compound & case & method & remark & +1/-1 trap level above the valence band edge of amorphous InGaZn$_4$O$_7$ [eV] \\
\hline
substitutional indium (In_Hf) near the interface in an amorphous HfO$_2$-on-InGaZn$_4$O$_7$ stack, both layers amorphous & 0.7 Å into the amorphous HfO2 from interface 1, at a site bonded to 5 O & r2SCAN meta-GGA & one site in one model; the same calculation in HSE06 missed its lab check & 0.59 \\